Calculated properties

According to MACE-MPA-0 (machine-learned potential), tetragonal ordered SrMo₂Si₁.₅Ge₀.₅C [I4mm] has a shear modulus (VRH average) of 66.30 GPa, an E_Hill of 170.7 GPa, a highest Γ-point phonon frequency of the simulation cell of 573.9 cm^-1, an energy of mixing ΔE_mix (reference states: SrMo₂Si₂C and SrMo₂Ge₂C, both in space group P4/mmm) of -3.514 meV per atom, a Poisson's ratio νH in the Hill approximation of 0.288 and an isotropic aggregate VP of 6.065 km/s.

At the MACE-MPA-0 (machine-learned potential) level, orthorhombic ordered ZrSi₀.₇₅Ge₀.₂₅Te₀.₅Se₀.₅ [Fmm2] (remark: doubtful: it relaxed to a cell whose proportions differ from the given one's by over 8%) shows a shear modulus (VRH average) of 70.12 GPa, an E_Hill of 169.7 GPa, a highest Γ-point phonon frequency of the simulation cell of 280.4 cm^-1, an energy of mixing ΔE_mix (reference states: Zr₂Si₂TeSe and Zr₂Ge₂TeSe, both in space group P4mm) of 2.972 meV per atom, a Poisson's ratio νH in the Hill approximation of 0.210 and an isotropic aggregate VP of 5.439 km/s.

According to SevenNet-l3i5 (machine-learned potential), monoclinic BeMn₄Se₂Te₃ [Cm] (remark: not the ground state) has a shear modulus (VRH average) of 12.40 GPa, an E_Hill of 34.40 GPa, a Poisson's ratio νH in the Hill approximation of 0.387, an isotropic aggregate VP of 3.822 km/s, a transverse acoustic velocity vT in polycrystalline form of 1.642 km/s and an elastic-constant Debye temperature TD of 182.4 K.

At the Stillinger-Weber (force field) level, Zn5S2SeTe2 [Cm] shows a shear modulus (VRH average) of 34.19 GPa, an E_Hill of 90.27 GPa, a Poisson's ratio νH in the Hill approximation of 0.320, an isotropic aggregate VP of 5.063 km/s, a transverse acoustic velocity vT in polycrystalline form of 2.604 km/s and an elastic-constant Debye temperature TD of 301.5 K.

At the MACE-MPA-0 (machine-learned potential) level, orthorhombic NbMnIrNi [Pmmm] shows a shear modulus (VRH average) of 104.0 GPa, an E_Hill of 267.5 GPa, a Poisson's ratio νH in the Hill approximation of 0.286, an isotropic aggregate VP of 5.405 km/s, a transverse acoustic velocity vT in polycrystalline form of 2.961 km/s and an elastic-constant Debye temperature TD of 408.3 K.

According to PET-OMat-S (machine-learned potential), orthorhombic ordered Ta₀.₅Nb₀.₅P [Pmm2] has a shear modulus (VRH average) of 110.9 GPa, an E_Hill of 279.8 GPa, a Poisson's ratio νH in the Hill approximation of 0.262, an isotropic aggregate VP of 6.289 km/s, a transverse acoustic velocity vT in polycrystalline form of 3.573 km/s and an elastic-constant Debye temperature TD of 468.8 K.

At the GFN1-xTB (tight binding) level, monoclinic ordered Zn₀.₅Cd₀.₅Ga₂O₄ [C2/m] shows a shear modulus (VRH average) of 37.41 GPa, an E_Hill of 99.47 GPa, a highest Γ-point phonon frequency of the simulation cell of 517.0 cm^-1, an energy of mixing ΔE_mix (reference states: ZnGa₂O₄ and CdGa₂O₄, both in space group Imma) of -27.77 meV per atom, a Poisson's ratio νH in the Hill approximation of 0.329 and an isotropic aggregate VP of 4.935 km/s.

At the r2SCAN meta-GGA level, Co3AgC [Pm-3m] (remark: doubtful) shows a shear modulus (VRH average) of 93.55 GPa, an E_Hill of 241.2 GPa, a single-crystal elastic constant C11 of 351.4 GPa, a single-crystal elastic constant C12 of 110.3 GPa, a single-crystal elastic constant C44 of 78.90 GPa and a Poisson's ratio νH in the Hill approximation of 0.289.

At the rev-vdW-DF2 level, rhombohedral ordered GaTe₀.₅Se₀.₅ [R3m] shows a shear modulus (VRH average) of 16.66 GPa, an E_Hill of 41.52 GPa, a single-crystal elastic constant C11 of 77.35 GPa, a single-crystal elastic constant C12 of 19.44 GPa and a single-crystal elastic constant C13 of 11.72 GPa.

At the PET-OMat-S (machine-learned potential) level, orthorhombic HfTiSi [Ima2] shows a shear modulus (VRH average) of 92.29 GPa, an E_Hill of 225.7 GPa, a Poisson's ratio νH in the Hill approximation of 0.223, an isotropic aggregate VP of 5.636 km/s, a transverse acoustic velocity vT in polycrystalline form of 3.366 km/s and an elastic-constant Debye temperature TD of 428.9 K.

At the SevenNet-0 (machine-learned potential) level, trigonal HfCrSi₂C₄ [P3m1] (remark: doubtful: the cell is unstable against strain in DFT) shows a shear modulus (VRH average) of 64.28 GPa, an E_Hill of 174.2 GPa, a single-crystal elastic constant C11 of 296.1 GPa, a single-crystal elastic constant C12 of 145.0 GPa, a single-crystal elastic constant C13 of 147.9 GPa and a single-crystal elastic constant C33 of 327.7 GPa.

At the DFT-LDA level, tetragonal Ba₂PbSrO₄ [P4/mmm] shows a shear modulus (VRH average) of 51.89 GPa, an E_Hill of 133.1 GPa, a highest Γ-point phonon frequency of the simulation cell of 309.0 cm^-1, a Poisson's ratio νH in the Hill approximation of 0.282, an isotropic aggregate VP of 4.892 km/s and a transverse acoustic velocity vT in polycrystalline form of 2.695 km/s.